Formula  System  Method  Remark  Result
O-site vacancy in amorphous quaternary In–Ga–Zn–O, In:Ga:Zn = 4:1:1  EF at CBM, ½O2 as reference state, 174-atom structure no. 5  HISS  a learned potential made the glass; not checked against measurements; a lower path may be missing  ΔEf(min) + ΔEm(long-range) for charge state +2 4.39 eV
amorphous HfO2 with 6.7 OH per nm²  reaction [C5H7O2]* + Hf(OtBu)4 → OtBu* + [C5H7O2]Hf(OtBu)3* (Hf(OtBu)4 = tetrakis(tert-butoxo)hafnium) at a full inhibitor layer of acetylacetone (enol) (bound by Hacac + OH* → C5H7O2* + H2O; 3.3 per nm²), 1.19 nm² cell  ωB97M-V//r2SCAN+rVV10  not checked against measurements; a higher saddle may lie on the way; an unconfirmed saddle; one patch of a glass that a learned potential made  ΔE‡ relative to the separated reactants 2.09 eV
gas-phase dissociative ionization e⁻ + WOCl4(PMe3) → WCl4(PMe3)⁺ + O + 2 e⁻  -  r2SCAN-D4//ωB97X-D3(BJ)  not checked against measurements  thermochemical reaction threshold ΔE(0 K) 12.97 eV
SiCl4(ads) on CoSi2(111) with Si termination  -  RPBE//rev-vdW-DF2  the same calculation in rev-vdW-DF2 missed its lab check  chemisorption or physisorption energy (negative if bound) 0.22 eV; formation energy relative to HCl(g), SiH4(g) and H2(g) -2.53 eV
gaseous ZrCp2Cl⁺  singlet, cation of: chlorobis(cyclopentadienyl)zirconium  ωB97X-D3(BJ)  -  shortest Zr–C bond length (central atom to ligand) 2.443 angstrom; longest Zr–C distance from the central atom to a ligand 2.475 angstrom; distance between Zr and Cl 2.345 angstrom; ∠Cl–Zr–Cp 113 °; ∠Cp–Zr–Cp 134 °
decomposition of surface-bound MoCl2 to surface-bound MoCl and chlorine adatom on Mo(111)  -  rev-vdW-DF2  this method puts whole depositions too far uphill  ΔE of reaction with adsorbates at infinite separation -0.03 eV
hydroxylated (101) face of α-cristobalite (SiO2) bearing 4.9 Q³ silanols per nm²  etch step (*O)2Si(OH)2 + H2O(g) + NH3(g) → (*O)Si(OH)3 + *OH + NH3(g) (H2O breaking the Si-O back bond, with NH3 as the proton's relay; once the site has reacted with 1 H2O), supercell cross-section 1.63 nm²  RPBE//r2SCAN+rVV10  not checked against measurements  total binding energy of the two coadsorbed reactants relative to the free molecules and surface (negative if bound) -0.69 eV; ΣE(isolated products) − ΣE(isolated reactants) 0.28 eV; ΔE_rxn (separated reactants → separated products, best site found) 0.15 eV; energy change on forming the adsorbed products from the separated reactants -0.11 eV
HfCp(NMe2)3 adsorbed on bare Ge(100), with buckled dimers (p(2×2))  non-dissociative adsorption, θ = 0.78 nm⁻²  RPBE-D3//r2SCAN+rVV10  the same calculation in r2SCAN+rVV10 missed its lab check; partly dissociated, with a bond stretched by over 18%  E_slab+ads − E_slab − E_ads,free -1.16 eV